substrate-free HfO2 film 6 cation layers thick, cut parallel to the (-111) plane of the monoclinic P21/c crystal, with 2 H2O taken up on each face, doped with 1 Ti for Hf per 44 Å² cell, dopants in the outermost cation layer; r²SCAN+rVV10 (remark: not checked against measurements); avg. effective CN of Ti: 4.9; avg. bond length (Ti): 1.966 Å; average q_Bader(Ti): 2.33 e; average bond vector change in regions remote from the dopants: 0.00 Å